Q: What does r²SCAN give for a free-standing 1.15 nm thick (111) film of Al (space group Fm-3m) (5 atomic layers, with 7.3 Cl atoms/nm² adsorbed in an ordered layer on the top face, 300 K, current along [10-1], by projection on atomic spheres) (remark: the adsorbed atoms are so close that they probably repel and overlap)?
A: The share of the ballistic conductance (on the adsorbed Cl) is 6.7 %, the share of the ballistic conductance (layer 1 from the top) is 18.2 %, the share of the ballistic conductance (layer 2 from the top) is 18.0 %, the share of the ballistic conductance (layer 3 from the top) is 18.1 %, the share of the ballistic conductance (layer 4 from the top) is 18.4 % and the share of the ballistic conductance (layer 5 from the top) is 20.6 %.